DFT results

Q: What does LDA on r²SCAN+rVV10 geometries give for Lu-for-Al substitution at the (213̄0) 180° domain wall of wurtzite-structure AlN (kinked IDB*, kink spacing 2½ cells, migrating by kink motion, charge state 0, one defect per 82 Å² of wall) (remark: not checked against measurements)?
A: The barrier for the wall to step through the defect (easier direction) is 0.777 eV, the barrier for the wall to step through the defect (harder direction) is 0.799 eV, the highest overall climb for the wall to pass the defect (easier direction) is 1.075 eV, the highest overall climb for the wall to pass the defect (harder direction) is 1.104 eV and the barrier for the same area of wall without the defect is 0.976 eV.

Q: What does transition-state theory on r²SCAN+rVV10 give for (cyclopentadienyl)tris(dimethylamido)hafnium adsorbed on a full inhibitor layer of isopropanol (bound by iPrOH + OH* → C3H7O* + H2O; 5.0 per nm²) on a-HfO₂ with an OH site density of 6.7 sites/nm² (A = 1.19 nm² per cell) (remark: not checked against measurements; one patch of a glass that a learned potential made; with estimated vibrations)?
A: The Arrhenius activation energy of molecular desorption (250 °C) is 0.65 eV, the log10 of the prefactor of molecular desorption in s⁻¹ (250 °C) is 19.1, the log10 of the rate constant of molecular desorption in s⁻¹ (150 °C) is 11.3 and the log10 of the rate constant of molecular desorption in s⁻¹ (250 °C) is 12.8.

Task: estimate the HISS result for an oxygen–zinc divacancy (V_O–V_Zn) in indium gallium zinc oxide (InGaZnO₄) (space group P2/m) (cation-ordered model, O sublattice site surrounded by 2 Ga + 2 Zn at 1.99 Å on average, spin moment 0 μB at charge +2 and 1 μB at charge +1, higher-energy local minimum at charge +1) (remark: one charge is never the lowest (negative U)).
Answer: mass-weighted displacement ΔQ between the charge states (+2/+1) 4.35 amu^½ Å and largest displacement of an atom between the charge states (+2/+1) 0.33 Å

Q: What does RPBE ΔSCF on r²SCAN+rVV10 geometries give for a C atom (bonded to 3 H and N; one of 6 alike) of intact adsorbed SiH(NMe2)3 on pristine Ru(0001) (areal coverage of 0.99 per square nanometer) (remark: its lab check passed, but had no case like this; at best metastable, as a reacted form is lower)?
A: The core-level C 1s binding energy (from the Fermi level, calibrated to one measured line) is 285.79 eV.

Q: What does r²SCAN+rVV10 give for Cl on S's site beside a vacancy of S across the layer in free-standing monolayer 2H-WS₂?
A: The most stable charge with Fermi level in mid gap is 0.00 e.

Task: estimate the HSE06 on r²SCAN geometries result for the Fd-3m silicon host with indium impurities at 3.12% occupancy of the Si site (1.5×10²¹ cm⁻³) (periodic dopants in the neutral charge state, lattice vectors of the r2SCAN-relaxed undoped host, spin-orbit effects omitted) (remark: this method missed its lab check).
Answer: theoretical change in the band gap on doping (between the host-like band edges) -0.234 eV

Task: estimate the transition-state theory on optB88-vdW//r²SCAN+rVV10 result for SiH4 adsorbed on Si0.5Ge0.5(100)-(2×1), with one H on each dimer atom (1.22 nm² cell) (remark: not checked against measurements; one random arrangement of the alloy).
Answer: Arrhenius activation energy of molecular desorption (250 °C) 0.16 eV, log10 of the rate constant of molecular desorption in s⁻¹ (150 °C) 11.8, log10 of the rate constant of molecular desorption in s⁻¹ (250 °C) 12.2, log10 of the rate constant of molecular desorption in s⁻¹ (350 °C) 12.4 and log10 of the rate constant of molecular desorption in s⁻¹ (450 °C) 12.6

Task: estimate the ωB97M-V//ωB97X-D3(BJ) result for the product complex of the gas-phase reaction Hf(CH3O)(MeCp)2(CH3) + HOSiH2OSiH2OH → Hf(OSiH2OSiH2OH)(MeCp)2(CH3) + CH3OH (singlet; second reactant: a molecular model of a pair of neighbouring silanols; surface modeled: silica) (remark: not checked against measurements).
Answer: enthalpy at 298 K relative to the separated reactants -83.5 kJ/mol

Task: estimate the optB88-vdW//rev-vdW-DF2 result for CH overlayer on Co(0001) (in-plane cell area 0.85 nm²) (remark: not checked against measurements; the program warned about an electronic state).
Answer: mean formation energy per adsorbate (9.4 per nm², against CH4(g) and H2(g)) 1.01 eV and mean formation energy per adsorbate (11.8 per nm², against CH4(g) and H2(g)) 1.13 eV

Task: estimate the optB88-vdW//r²SCAN+rVV10 result for the reaction Ru(tmm)(CO)3 → C7H5O3Ru* + H* (by C-H scission; Ru(tmm)(CO)3 = tricarbonyl(trimethylenemethane)ruthenium) at a full inhibitor layer of butanal (bound by butanal → C4H7O* + ½ H2; 5.9 per nm²) on bare Mo(110) surface (A = 1.54 nm² per cell) (remark: not checked against measurements; the inhibitors move aside, over an unknown barrier).
Answer: reaction energy (from the separated reactants to the adsorbed products) 2.01 eV

Q: What does r2SCAN give for an O atom (of a hydroxyl; neighbours Ga at 1.84 Å (which has 4 O), Ga at 1.87 Å (5 O); H at 1.006 Å; 1.01 Å from the defect) at interstitial H (charge +1; as a hydroxyl; nearest metals Ga at 2.3 Å, Ga at 2.4 Å, Ga at 2.4 Å, Ga at 2.8 Å and Ga at 3.0 Å) in glassy Ga₂O₃ (remark: such values missed their lab check; a learned potential made the glass)?
A: The quadrupole coupling C_Q of ¹⁷O is 6.52 MHz and the field-gradient asymmetry η is 0.41.

Task: estimate the RPBE + defect scattering theory result for an Al-on-Hf antisite defect in HfAl intermetallic (space group Cmcm) (remark: not checked against measurements).
Answer: residual resistivity in the dilute limit (averaged over directions) 30.7 μΩ cm per at.%

Q: What does r2SCAN give for SiGe (F-43m) with Ga on 1.56% of the Ge sites (3.7×10²⁰ cm⁻³) (ordered alloy, periodic array of neutral dopants, at the undoped r2SCAN lattice, no spin-orbit coupling) (remark: not checked against measurements)?
A: The Fermi level below the valence band edge (undoped host with as many holes in rigid bands) is 0.190 eV and the density of states at the Fermi level (undoped host with as many holes in rigid bands) is 3e+21 per eV per cm³.

Task: estimate the harmonic transition-state theory on r²SCAN+rVV10//rev-vdW-DF2 result for CH₃CO_ad → CH₂CO_ad + H_ad on IrSi (011) (Si-terminated, axes b < a < c) (remark: the same calculation in rev-vdW-DF2 missed its lab check on barriers).
Answer: log10 of the forward rate constant in s⁻¹ (200 °C) 2.8, log10 of the forward rate constant in s⁻¹ (300 °C) 4.5, log10 of the forward rate constant in s⁻¹ (400 °C) 5.7 and log10 of the backward rate constant in s⁻¹ (300 °C, per site at unit coverages) 5.3

Q: What does ωB97M-V/SMD//B3LYP-D4 give for the aqueous cleavage of the Ge-Si bond of Ge(SiH3)(OH)2-SiH3 (a cluster model of SiGe) by water (helped by HF) (3 further explicit waters, etchant at 1 mol/L, direct path with no adduct) (remark: this method missed its lab check; the change with temperature is unreliable; ωB97M-V's barriers for Ge and SiGe are far above those from measured etch rates)?
A: The Gibbs energy barrier at 80 °C (largest rise from the reactants or any minimum reached first) is 173.4 kJ/mol and the log10 of the Eyring rate per bond in s⁻¹ (80 °C, 1 mol/L of etchant) is -12.8.

Q: What does r2SCAN give for amorphous In-W-Zn oxide (In:W:Zn = 3:1:2) (remark: a learned potential made the glass; not checked against measurements)?
A: The share of W atoms with coordination number 4 is 3 %, the share of W atoms with coordination number 5 is 35 % and the share of W atoms with coordination number 6 is 62 %.